Simulation summary

Compound	Space group	System	Theory	Remark	Result
monoclinic hafnia	-	F(O)-Fᵢ, charge +1, spin 1/2, on the O site with 3 Hf at a mean 2.08 Å, about C1 symmetry, nucleus: Hf with 7 O at 2.05 to 2.24 Å, 3.06 Å from the atom with the most spin	HSE06	a lower, rearranged state exists	∫(ρ↑ − ρ↓) dV over the atom's Voronoi cell -0.006 electrons; d-projected spin magnetization within the atom's PAW sphere -0.005 electrons
alpha-quartz silicon dioxide	-	N(O)-Cuᵢ, charge +2, spin 1, about C1 symmetry, nucleus: Cu with 1 N at 1.85 Å and 2 O at 1.91 to 2.21 Å, part of the defect, 1.85 Å from the atom with the most spin	r2SCAN on HSE06 geometries	-	∫(ρ↑ − ρ↓) dV over the atom's Voronoi cell 0.688 electrons
β-silicon nitride	-	O(N)-Oᵢ, charge 0, spin 1/2, on the N site with 3 Si at a mean 1.73 Å, about Cs symmetry, nucleus: Si with 1 O at 1.64 Å and 3 N at 1.71 to 1.73 Å, part of the defect, 1.64 Å from the atom with the most spin	HSE06	-	∫(ρ↑ − ρ↓) dV over the atom's Voronoi cell -0.010 electrons; s-orbital spin population in the atom's PAW sphere -0.002 electrons; p-projected spin magnetization within the atom's PAW sphere -0.008 electrons; d-projected spin magnetization within the atom's PAW sphere 0.001 electrons
silicon-I	-	Co(Si) center, charge -1, spin 1, about Cs symmetry, nucleus: Si with 1 Co at 2.31 Å and 3 Si at 2.33 to 2.38 Å, 2.31 Å from the atom with the most spin, mean of 2 alike	DD-PBE0 on HSE06 geometries	-	∫(ρ↑ − ρ↓) dV over the atom's Voronoi cell 0.053 electrons
4H-SiC	P63mc	interstitial Ni, 4H polytype, charge +1, spin 1/2, about Cs symmetry, nucleus: Si with 4 C at 1.85 to 1.89 Å, 3.74 Å from the atom with the most spin	HSE06	-	∫(ρ↑ − ρ↓) dV over the atom's Voronoi cell 0.004 electrons; s-orbital spin population in the atom's PAW sphere -0.001 electrons; p-projected spin magnetization within the atom's PAW sphere -0.003 electrons; d-projected spin magnetization within the atom's PAW sphere 0.004 electrons
zinc-blende gallium(III) phosphide	-	O(P) center, charge 0, spin 1/2, about C3v symmetry, nucleus: P with 4 Ga at 2.35 to 2.36 Å, 2.36 Å from the atom with the most spin, mean of 3 alike	HSE06	-	∫(ρ↑ − ρ↓) dV over the atom's Voronoi cell 0.052 electrons; s-orbital spin population in the atom's PAW sphere 0.004 electrons; p-projected spin magnetization within the atom's PAW sphere 0.017 electrons; d-projected spin magnetization within the atom's PAW sphere 0.004 electrons